crystal & space group & method & density of states N(E) averaged over approximately E$_{F}$ ± 0.2 eV [states/eV per atom] & VRH shear modulus G [GPa] & VRH-averaged elastic modulus E [GPa] & elastic tensor component C$_{11}$ [GPa] & elastic tensor component C$_{12}$ [GPa] & elastic tensor component C$_{44}$ [GPa] \\
\hline
SnW$_{3}$ & Pm$\bar{3}$n & DFT (PBEsol) & 0.489 & 117.0 & 305.8 & 488.7 & 150.3 & 91.12 \\